According to RPBE//rev-vdW-DF2, the reaction Mo(N(CH3)2)4* + O* → Mo(CH3NCH2)(N(CH3)2)3* + OH* on Mo(110) precovered with 4.6 O per nm² (1.75 nm² cell) (remark: the clean surface's cell may differ in width) has an energy of the transition state less that on the clean surface, both relative to the gas of 0.67 eV.

According to LAK, interstitial B in a stack of orthorhombic Hf0.5Zr0.5O2 between TiN(111) electrodes with 5.6 more O per nm² (d = 1.6 Å from the electrode's outermost plane, interface 1, 6.3×10¹³ cm^-2) (remark: one site in one model; the defect moves or rebonds away from this site) has a number of Bader electrons that the electrode gains from the defect of -0.28 and a Bader charge of the B atom of -1.15 e.

At the r²SCAN+rVV10 level, a free-standing (112) film of 16 cation layers cut from tetragonal (P42/nmc) ZrO2 (indexed on a 3.6 × 3.6 × 5.2 Å cell, bare) (remark: not checked against measurements) shows an effective coordination number in cation layer 1 (counted from the surface, mean of both faces) of 5.2, an effective coordination number in cation layer 2 (counted from the surface, mean of both faces) of 6.0, an effective coordination number in cation layer 3 (counted from the surface, mean of both faces) of 6.8, an effective coordination number in cation layer 4 (counted from the surface, mean of both faces) of 6.3, an effective coordination number in cation layer 5 (counted from the surface, mean of both faces) of 6.8 and an effective coordination number in cation layer 6 (counted from the surface, mean of both faces) of 6.6.

According to ωB97M-V/SMD//B3LYP-D4, the Si–C bond-breaking reaction of Si(OH)3-CH2CH2SiH3 (a cluster modeling SiC or SiCO) with HF2⁻ in water (with 3 extra water molecules treated explicitly, 1 mol L⁻¹ etchant, direct pathway involving no adduct) (remark: this method missed its lab check) has a gas-phase electronic part of the Gibbs energy barrier at 25 °C of 53.5 kJ/mol, a continuum solvation part of the Gibbs energy barrier at 25 °C of 41.0 kJ/mol, a zero-point part of the Gibbs energy barrier at 25 °C of 7.3 kJ/mol, a thermal enthalpy part of the Gibbs energy barrier at 25 °C of -1.1 kJ/mol and an entropic (-TΔS) part of the Gibbs energy barrier at 25 °C of 57.1 kJ/mol.

According to LAK ΔSCF on r²SCAN geometries, an N atom (bonded to 5 Ti at 2.12 to 2.18 Å and 1 La at 2.98 Å; bonded to the added La; in the electrode's outer plane) at La on Hf's site (2.9 Å into the amorphous HfO2 from the electrode's outer plane) in a stack of metal-insulator-metal stack (amorphous HfO2, TiN(001) electrodes, O excess of 5.2 atoms/nm²) (remark: atoms' shifts narrowly missed their lab check; one small model of the interface; the stack has a lower, rebuilt form; includes a wider rearrangement of the stack; atoms move off their sites) has a core-level N 1s binding energy (from the Fermi level, calibrated to one measured line) of 396.41 eV and a core-level N 1s binding-energy shift (relative to the mean line inside the electrode without the defect) of -0.83 eV.

At the r2SCAN level, an O atom (bonded to 1 In and 2 Ga; 2.48 Å from the defect) at interstitial H (charge -1; as H on metal; nearest metals Ga at 1.7 Å, In at 2.3 Å, Ga at 2.5 Å, In at 2.8 Å and In at 3.1 Å) in amorphous indium gallium oxide with an atomic In:Ga ratio of 1:5 (remark: such values missed their lab check; a learned potential made the glass; usually not the lowest form at this charge) shows a quadrupole coupling C_Q of ¹⁷O of 5.32 MHz and a field-gradient asymmetry η of 0.26.

According to HSE06 (partly with r²SCAN force constants) + T-matrix and Boltzmann transport, a F_N center in wurtzite gallium nitride (q = +2, defect density 1×10²⁰ cm⁻³, without phonon-carrier scattering) (remark: the same calculation in r2SCAN missed its lab check on dopants that give free carriers; the defect's scattering is probably a little low) has a mean phonon-defect scattering rate (1 THz) of 0.056 ns⁻¹, a mean phonon-defect scattering rate (1.5 THz) of 0.35 ns⁻¹, a mean phonon-defect scattering rate (2 THz) of 1.6 ns⁻¹, a mean phonon-defect scattering rate (3 THz) of 76 ns⁻¹, a mean phonon-defect scattering rate (4 THz) of 83 ns⁻¹ and a mean phonon-defect scattering rate (6 THz) of 73 ns⁻¹.

According to scalar-relativistic ωB97M-V, a two-atom system of uncharged Cl and Rb in free space (lowest potential curve found, separated-atom asymptote set to zero) (remark: not checked against measurements) has an interaction energy (1.8 Å apart) of 4.848 eV, an interaction energy (2 Å apart) of -0.018 eV and an interaction energy (2.2 Å apart) of -2.587 eV.

At the r2SCAN level, an In atom (bonded to 4 O and 1 H; to 5 O without the defect; 2.10 Å from the defect) at an O vacancy holding one H (charge +1; as H on metal; the missing O was bonded to 3 In; nearest metals In at 2.1 Å, In at 2.1 Å, In at 2.6 Å, In at 3.3 Å and Zn at 3.5 Å) in non-crystalline In–Ga–Zn oxide with [In]:[Ga]:[Zn] = 2:1:2 (remark: such values missed their lab check, which had only other elements; a learned potential made the glass; the sign means little, as η is near 1) shows a quadrupole coupling C_Q of ¹¹⁵In of 110 MHz and a field-gradient asymmetry η of 0.94.

According to LAK on r²SCAN geometries, a Ga atom (bonded to 4 O; 3.67 Å from the defect) at an O vacancy (charge +2; the missing O was bonded to 2 In, 1 Ga and 1 Zn; nearest metals In at 2.0 Å, Zn at 2.1 Å, Ga at 2.3 Å, In at 2.8 Å and In at 2.8 Å) in amorphous InGaZnO4 quenched at 3 K/ps (remark: such values missed their lab check; a learned potential made the glass; includes a lasting rearrangement of the glass) has a quadrupole coupling C_Q of ⁷¹Ga of -19.0 MHz.

At the LAK + Boltzmann transport level, CsCl-type NiAl(110) under a thin melt-quenched TaN layer (layer of 43 atoms per nm², mean of 2 samples, 93 Å² surface cell) (remark: the same calculation in r2SCAN missed its lab check on pure metals; a learned potential made the layer) shows a diffuseness 1 - p of electron scattering (share of drift momentum lost, 0 if specular) of 1.014, an added resistivity times thickness per surface of a thick film (averaged over current directions) of 14.11 μΩ cm nm, an added resistivity times thickness per surface of a thick film (current along [001]) of 9.53 μΩ cm nm and an added resistivity times thickness per surface of a thick film (current along [1-10]) of 18.72 μΩ cm nm.

At the r²SCAN ΔSCF on r²SCAN+rVV10 geometries level, a surface Ni atom (bonded to 4 Si, and to C of the adsorbate; level with the adsorbate-free surface's top heavy atom) beside reacted EtCOOH (split into C3H5O (on Ni and Si) and OH (on Si)) on pristine NiSi(010) in the Pnma setting with b as the smallest lattice parameter (at a coverage of 0.89/nm²) (remark: its lab check passed, but had no case like this; the thin slab distorts; the surface is metastable, as it has a lower form; its calibration, in a metal, may not carry over; other products may be lower) shows a core-level Ni 2p3/2 binding energy (from the Fermi level, calibrated to one measured line) of 852.99 eV.

According to PW6B95-D3(BJ)//ωB97X-D3(BJ), an intermediate of the gas-phase oxidative addition Ru(chd)(CO)2 + HCl → RuH(chd)Cl(CO)2 (singlet, with both the old and the new bonds; chd: 1,3-cyclohexadiene) (remark: not checked against measurements) has an enthalpy at 298 K relative to the separated reactants of -27.5 kJ/mol.

According to r2SCAN, an Al_Si center in MoSi2 (molybdenum disilicide) (I4/mmm, tetragonal) (remark: not checked against measurements) has a formation energy relative to that of Al's most stable site (extreme Mo-rich limit, where a native defect costs no energy) of 0.00 eV, a formation energy relative to that of Al's most stable site (extreme Si-rich limit, where a native defect costs no energy) of 1.43 eV and a formation energy relative to that of Al's most stable site (chemical potentials midway between their two extremes) of 0.00 eV.

At the HSE06 level, a nearest-neighbor Zn_Si–C_Si pair in diamond cubic silicon (overall spin moment 2 μB when the defect charge is 0, 1 μB when it is -1) (remark: the spin is unsure; from an extrapolated curve; such barriers missed their lab check, and real ones can be far lower) shows a classical capture barrier from the configuration-coordinate curves (electron capture at charge 0) of 0.51 eV and a classical capture barrier from the configuration-coordinate curves (hole capture at charge -1) of 0.10 eV.

At the PBEsol level, the open [11-2] step on the (111) surface of NiSi2 (nickel disilicide) (Ni atom with 6 neighbours inside a radius of 2.80 Å, unreconstructed fluorite lattice, single-height step modelled by a stepped (132) surface, terraces 7.6 Å across capped by a whole Si-Ni-Si triple layer, third most favourable edge in PBEsol with chemical potentials halfway between their limits, 4-coordinate Ni as its most undercoordinated atom, 1 Si atom missing per repeat compared with the bulk and terraces) shows an outward displacement from the bulk site (normal to the vicinal surface) of -0.12 Å, a mean change in its bond lengths from the bulk of -1.6 % and a centre of its occupied d states (relative to the Fermi level) of -2.85 eV.

According to HSE06 on r²SCAN geometries, an In atom (with a share of the trapped electrons; neighbours O at 2.08, 2.14, 2.23 and 2.28 Å; nearest metal In at 2.76 Å; 2.11 Å from the defect) at an O vacancy holding one H (charge -1; as H on metal; the missing O was bonded to 2 In and 1 Zn; nearest metals In at 1.6 Å, In at 2.1 Å, In at 2.2 Å, Zn at 2.6 Å and Zn at 3.1 Å) in amorphous In-Ga-Zn oxide (In:Ga:Zn = 3:1:1) (remark: such values missed their lab check, which had only other elements; a learned potential made the glass; it may ionize in a larger cell; metals trap two of the electrons, and in HSE06 such forms are almost never as stable as charge +1) has a quadrupole coupling C_Q of ¹¹⁵In of -260 MHz and a field-gradient asymmetry η of 0.06.

According to HSE06, a Sr_Ge center in diamond-cubic germanium (Fd-3m, cubic) (remark: an unsure finite-size correction; not converged with the cell's size; a charge may not be stable; this method missed its lab check on levels) has a zero phonon line (electron capture at charge -1) of 0.41 eV.

According to rev-vdW-DF2, Mo on an outer site of N in free-standing monolayer MoSi2N4 (remark: not checked against measurements) has a formation energy when neutral (from bcc Mo and N2 gas) of 7.49 eV.

According to RPBE on r²SCAN geometries, Sb on W's site in amorphous WN (mean over sites) (remark: not checked against measurements; a learned potential made the glass) has a substitution energy (against bulk Sb and bulk W) of 2.67 eV.

At the optB88-vdW//r²SCAN+rVV10 level, MoO2Cl2 adsorbed on a full inhibitor layer of ethanol (bound by EtOH → C2H5O* + H*; 5.1 per nm²) on bare TiSi2(001) in the C54 phase (supercell area of 1.57 nm²) (remark: not checked against measurements; it binds more strongly between the inhibitors; the slab has a lower form) shows a molecular adsorption energy (negative if bound) of -0.68 eV.

According to r²SCAN+rVV10, Hf0.5Zr0.5O2:(Sc,Ta) in the polar Pca2₁ phase, on 12.5% and 12.5% of cation sites respectively (no applied stress, one SQS realization with cell contents Hf12Zr12Sc4Ta4O64) has an effective coordination number of Sc of 6.6, a mean bond length of Sc of 2.153 Å, an effective coordination number of Hf of 6.7, a mean bond length of Hf of 2.130 Å, an effective coordination number of Zr of 6.7 and a mean bond length of Zr of 2.140 Å.

At the r²SCAN+rVV10 level, Ti(NMe2)4 adsorbed on AlN(0001), with NH2 on three in four of the top Al atoms and NH3 on the rest (coverage 1.00 per nm², intact) (remark: the slab has an unscreened polarization field) shows a net Bader charge on the adsorbate of -0.01 e and a vacuum level shift on adsorption of -0.06 eV.

At the r²SCAN-D4//ωB97X-D3(BJ) level, formation of a rearranged SiH(C2H4)⁺ ion via e⁻ + SiH2(C2H4) → SiH(C2H4)⁺ + H + 2e⁻ in the gas phase (remark: not checked against measurements) shows a thermochemical threshold energy at 0 K of 10.80 eV.

According to rev-vdW-DF2, Zn-substituted Ru(0001) (one host atom replaced in the top layer) (remark: this method missed its lab check on pure metals) has a substitution energy (Zn taken from solid Zn, Ru returned to solid Ru) of -0.84 eV and a segregation energy (from the like site 4.2 Å deep, negative if this site is favored) of -1.32 eV.

According to RPBE at r²SCAN's lattice, a nearest-neighbor Si_Hf–Si_Hf pair in m-hafnia (C1 geometry, q = -2) has a mean distance from Si to 4 O neighbours (for the defect's Si with the shorter distance to its nearest O) of 1.699 Å and a mean distance from Si to 3 O neighbours (for the defect's Si with the longer distance to its nearest O) of 1.797 Å.

According to HSE06, interstitial H near the interface of Si3N4 on Si(001) (0.5 Å into the Si from interface 1, bonded to 1 N at charge +1, bonded to 1 Si at charge -1) (remark: one site in one model; the H stays a proton, with its electrons on the stack's own atoms; its depth differs with its charge; this method missed its lab check) has an effective correlation energy U (charge 0) of -0.54 eV.

According to r²SCAN + T-matrix and Boltzmann transport, a B_Ga center in beta-gallium(III) oxide (C2/m, monoclinic) (1 × 10²⁰ neutral defects per cm³, boron relaxed away from the tetrahedral gallium site, mean over crystal directions) (remark: this method missed its lab check) has a lattice thermal conductivity at 300 K (free paths limited by boundaries to 20 nm) of 5.44 W/(m K), a lattice thermal conductivity at 300 K (free paths limited by boundaries to 100 nm) of 8.72 W/(m K) and a lattice thermal conductivity at 300 K (free paths limited by boundaries to 1000 nm) of 13.2 W/(m K).

According to rev-vdW-DF2//r²SCAN+rVV10, the reaction O-H* + MoO2Br2 → O-MoOBr2(OH)* on Cu native-oxide surrogate, Cu2O(100) with 5.6 bridging OH per square nanometer (supercell area of 1.43 nm²) (remark: r2SCAN+rVV10 missed its lab check on barriers) has a transition-state energy (relative to the separated reactants) of 0.15 eV.

At the HSE06 on r²SCAN+rVV10 geometries level, polar orthorhombic (Pca21) Hf0.5Zr0.5O2 with Be on 3.12% of the cation sites and compensating vacancies on 1.56% of the O sites (stress-free, one quasi-random Zr16Hf15BeO63 cell, uniform polarization reversal with oxygen crossing the cation planes, through Pbcm) (remark: not checked against measurements) shows a switching barrier of 172.3 meV per formula unit.

According to dielectric-dependent range-separated hybrid r²SCAN, Si-for-Sn substitution in a freestanding 1T-phase SnS2 monolayer (remark: the defect holds the carrier little better than the perfect sheet does; one charge is never the lowest in HSE06 (negative U); such values missed their lab check) has a transition level above valence band (+1/0) of 0.45 eV, a transition level below conduction band (+1/0) of 3.14 eV and a transition level relative to the vacuum level (+1/0) of -7.58 eV.

According to r2SCAN, an In atom (bonded to 4 O and 1 H; to 5 O without the defect; 1.98 Å from the defect) at an O vacancy holding one H (charge +1; as H on metal; the missing O was bonded to 1 In and 4 Zn; nearest metals Zn at 1.8 Å, Zn at 2.2 Å, In at 2.2 Å, Zn at 2.6 Å and Zn at 2.7 Å) in amorphous indium zinc oxide with an atomic In:Zn ratio of 1:5 (remark: not checked against measurements; a learned potential made the glass; without the cell's charged background, about 0.2 eV higher per unit of positive charge; with the core hole its sign may differ) has an initial-state In 1s binding-energy shift (relative to its element's mean in the defect-free film) of 0.33 eV and an initial-state In 1s binding-energy shift (relative to the same atom without the defect) of -0.05 eV.